Formula; Space group; Case; Functional; Remark; Result; expt.
cubic (B1) AlN with 4.17% cation-site Ti and 4.17% anion-site C substitution; -; relaxed lattice parameters and positions (zero stress), one Al₄₆Ti₂C₂N₄₆ SQS, no configurational averaging; HSE06 on r²SCAN+rVV10 geometries; this method missed its lab check; calculated bandgap (counting any defect levels) 3.28 eV; -
mixed H/I-terminated Ge(111), made from the one-H-per-top-Ge-atom surface by replacing 4.8 H per nm² with I; -; reaction H(surface) + HI(g) → I(surface) + H2(g), 1.25 nm² slab cell; rev-vdW-DF2//r²SCAN+rVV10; r2SCAN+rVV10 missed its lab check on metals; "ΔEr averaged over coverage from 0 to this value -0.95 eV; mean reaction energy between 2.4 nm⁻² and this coverage -0.82 eV"; -
cubic zinc-blende AlN with 33.3% of the cations substituted by Nd; -; relaxed lattice parameters and positions (zero stress), one Al₃₂Nd₁₆N₄₈ SQS, no configurational averaging; GGA-PBEsol; not checked against measurements; unit-cell edge length a 4.707 Å; -
Ta; Im3̄m; constant hydrostatic P = 8 GPa, tension ∥ [111], other σij relaxed, σ and ε referenced to the state under P alone; r²SCAN; "not checked against measurements; approximate; only a few wavevectors were tested"; "soft-phonon-limited theoretical strength (true stress) 25.4 GPa; tensile engineering strain at first instability 20.3 %"; -
(Mg, Si)-codoped w-GaN with Mg on 8.33% and Si on 8.33% of cation sites; -; stress-free, one Ga₄₀Mg₄Si₄N₄₈ SQS, homogeneous ferroelectric reversal along the path through the layered-hexagonal nonpolar reference; r²SCAN+rVV10; -; "mean anion displacement between the two polarization states, relative to the cations 1.268 Å; effective charge of an anion over its travel -2.98 e"; -
wurtzite AlN; P63mc; Cr migration by the interstitial mechanism, path: the lowest for long-range travel within one plane, charge 0; HSE; "a change of spin could lower the barrier; the supercell may bias an open shell's anisotropy; not checked against measurements"; "biaxial strain sensitivity of the activation energy for migration, (001) plane, tension positive 35 meV/%; minimum strain derivative of the migration barrier over orientations, uniaxial stress along [100] (tensile strain positive) -6 meV/%; maximum strain derivative of the migration barrier over orientations, uniaxial stress along [100] (tensile strain positive) 48 meV/%"; -
V_Ru on hcp Ru(101̄1); -; non-reconstructed surface, lowest-γ termination; PBEsol + transition-state theory with r²SCAN vibrations; the same calculation in r2SCAN missed its lab check on pure metals' adatoms; "base-10 logarithm of the defect diffusion coefficient (cm²/s) parallel to [010] at 300 °C -11.9; base-10 logarithm of the surface mass-transport coefficient δD in cm³ s⁻¹ in the [010] direction at 100 °C -42.6; base-10 logarithm of the surface mass-transport coefficient δD in cm³ s⁻¹ in the [010] direction at 300 °C -30.9; base-10 logarithm of the surface mass-transport coefficient δD in cm³ s⁻¹ in the [010] direction at 400 °C -27.7"; -
LaGa₂; P6/mmm; -; r²SCAN; the lattice has imaginary phonons at 295 K in one or more functionals; "lattice parameter along the a axis 4.296 Å; lattice constant c 4.491 Å"; a = 4.33, c = 4.4 Å (C32)
the gas-phase dissociative ionization e⁻ + HfF4(NHMe2) → HfF3(NHMe2) + F⁺ + 2 e⁻; -; -; r²SCAN-D4//ωB97X-D3(BJ); not checked against measurements; 0 K thermochemical threshold energy 24.51 eV; -
SiC; P63mc; threading edge (a-type) dislocation, 4H polytype, Burgers vector 1/3⟨11-20⟩, line along [0001], glide plane (1-100), lowest core structure found, dipole array with cores 11 Å apart; dielectric-dependent r²SCAN hybrid on r²SCAN geometries; not checked against measurements; average dislocation energy per unit length for two non-identical cores, core and elastic terms included 2.722 eV/Å; -
bare Cu(100); -; ordered monolayer of the phosphonic acid C11H25O3P (R-PO(OH)2 → RPO3H* + ½ H2, R = undecyl), 5.26 molecules per nm², 2 per cell; rev-vdW-DF2; "this kind of calculation missed its lab check; such tilts were far too large; a proton has passed between the heads, so the equation gives their average form"; average chain tilt angle with respect to the surface normal 24 deg; -
gas-phase reaction TaCl5 + H2S → TaCl4(SH) + HCl; -; -; ωB97M(2)//PBE0-D3(BJ); not checked against measurements; enthalpy of reaction at 298 K 21.9 kJ mol⁻¹; -
a-Si₃N₄ slab terminated by NH₂ (4.3 nm⁻²) and NH (4.3 nm⁻²); -; "reaction [C2H3O2]* + Ti(NMe2)4 → NMe2* + [C2H3O2]Ti(NMe2)3 (Ti(NMe2)4 = tetrakis(dimethylamido)titanium) at a full inhibitor layer of acetic acid (bound by AcOH + NH2* → C2H3O2* + NH3; 4.3 per nm²), 1.16 nm² slab cell, gas phase at 10 Pa"; transition-state theory on ωB97M-V//r²SCAN+rVV10; "not checked against measurements; its edge-sharing tetrahedra may be unusually reactive; one patch of a glass that a learned potential made; the slab has a lower form; with estimated vibrations"; base-10 logarithm of the unimolecular rate constant from the adsorbed state in s⁻¹ at 250 °C -16.6; -
Si–O bond cleavage by HF in the low-k organosilicate cluster model Si(CH₃)(OH)₂-OH in aqueous solution; -; 3 additional explicit water molecules, 1 M etchant, associative mechanism; LC-ωPBE-D3(BJ)/SMD//B3LYP-D4; this method missed its lab check; "G_rel of the reactant complex (RC) at 25 °C, with the infinitely separated reactants set to zero 18.5 kJ mol⁻¹; relative Gibbs energy of TS1 (Si-F bond forming and H transfer, 25 °C, separated reactants taken as zero) 78.4 kJ mol⁻¹; Gibbs free energy of the first intermediate (adduct) relative to the separated reactants at 25 °C 70.8 kJ mol⁻¹; Gibbs free energy of the second intermediate (adduct) relative to the separated reactants at 25 °C 36.6 kJ mol⁻¹; Gibbs free energy of the third intermediate (adduct) relative to the separated reactants at 25 °C 35.5 kJ mol⁻¹; Gibbs free energy of the product complex relative to the separated reactants at 25 °C -0.1 kJ mol⁻¹"; -
α-cristobalite SiO₂ (101) with silanol number αOH = 4.9 nm⁻² (single silanols); -; "C atom (in C12H34N4Zr; bonded to 3 H and N; C-N 1.45 Å) of reacted Zr(NEtMe)4 (turned into C12H34N4Zr (with H2 from the slab, on O)), surface coverage 0.61 nm⁻²"; r²SCAN ΔSCF on r²SCAN+rVV10 geometries; "not checked against measurements; other products may be lower"; "ΔBE(C 1s) vs. C bonded to 3 H and N in Zr(NEtMe)4(g) 1.21 eV; initial-state part of the C 1s shift (relative to C bonded to 3 H and N in gaseous Zr(NEtMe)4) 1.68 eV; final-state (screening) part of the C 1s shift (relative to C bonded to 3 H and N in gaseous Zr(NEtMe)4) -0.47 eV"; -
amorphous In-Ga-Zn oxide (In:Ga:Zn = 1:1:4); -; O atom (bonded to 1 Ga and 2 Zn at 1.82 to 1.94 Å), defect-free, quenched sample 3; r²SCAN with semicore states; "such values missed their lab check; a learned potential made the glass"; NQCC C_Q for ¹⁷O 4.06 MHz; -
La₃Al₁₁; Immm; relaxed using the r2SCAN functional, a the shortest axis and c the longest; r²SCAN; -; "resistivity–mean free path product for transport along a, constant-λ approximation 27.2 ×10⁻¹⁶ Ω m²; ρ₀λ product along b (constant mean free path approximation) 24.7 ×10⁻¹⁶ Ω m²; ρλ along the c axis at constant λ 24.9 ×10⁻¹⁶ Ω m²; resistivity times electron mean free path (same λ for all states, from the directional mean of the conductivity) 25.5 ×10⁻¹⁶ Ω m²"; -
amorphous 3:1:2 indium-gallium-zinc oxide; -; "O atom (bonded to 4 Zn; 3.40 Å from the defect) at an O vacancy (charge +2; the missing O was bonded to 2 In and 2 Zn; nearest metals Zn at 2.1 Å, In at 2.4 Å, In at 2.5 Å, Zn at 2.5 Å and In at 3.2 Å)"; r²SCAN; "such values missed their lab check; a learned potential made the glass"; "NQCC C_Q for ¹⁷O -2.40 MHz; asymmetry ηQ of the quadrupole coupling tensor 0.84"; -
wurtzite GaN; -; Os replacing Ga, μ_tot(q = +3) = 2 μB, μ_tot(q = +2) = 1 μB; r²SCAN; -; "configuration coordinate displacement ΔQ for the +3/+2 transition 1.65 amu^½ Å; maximum displacement of any atom between the q = +3 and q = +2 geometries 0.08 Å"; -
SiHCl3 adsorbed on Co(0001); -; -; RPBE//rev-vdW-DF2; "the same calculation in rev-vdW-DF2 missed its lab check; some starts fell apart, so it may be short-lived"; "energy of adsorption (negative = exothermic) 0.34 eV; ΔE_form with HCl, SiH₄ and H₂ gases as the energy reference -1.81 eV"; -
aqueous cleavage of the Si-O bond of Si(CH3)-O at a corner of the cage Si4O6, whose other corners bear H (a cluster model of a low-k organosilicate) by water (helped by H3PO4); -; plus 3 explicit H2O, etchant conc. 1 M, proceeding associatively on a path other than the lowest found; r²SCAN-D4/SMD//B3LYP-D4; this method missed its lab check; effective activation Gibbs energy at 25 °C (maximum rise above the lowest preceding minimum, reactants included) 70.1 kJ mol⁻¹; -
monoclinic (P21/c) HfO2 with Y on 6.25% of the cation sites and compensating vacancies on 1.56% of the O sites, with the dopants filling adjacent cation planes in turn, normal to the polar phase's b axis; -; stress-free, Hf30Y2O63 cell; HSE06 on r²SCAN+rVV10 geometries; not checked against measurements; ΔE vs. Pca2_1 -62.6 meV per formula unit; -
scission of a ring bond in cyclo[CCHCHCCHCH]*, yielding CHCHCCHCHC*, on W(110); -; -; rev-vdW-DF2; not checked against measurements; reaction energy relative to isolated adsorbed species, without coadsorbate interactions -1.43 eV; -
hexagonal MoSe₂ (2H, P63/mmc) with 12.5% V occupancy of the Mo site (2.0×10²¹ V atoms/cm³); -; non-SOC calculation, bulk layered phase, ordered array of charge-neutral dopants, undoped lattice constants from r2SCAN+rVV10; LAK on r²SCAN+rVV10 geometries; not checked against measurements; "energy of the conduction valley at 0.25 of the way from K to H relative to the band edge (undoped host) 0.172 eV; change on doping in the energy of the conduction valley at 0.25 of the way from K to H relative to the band edge -0.054 eV; depth of the valence valley at K below the valence band edge (undoped host) 0.315 eV; change on doping in the depth of the valence valley at K below the valence band edge 0.078 eV"; -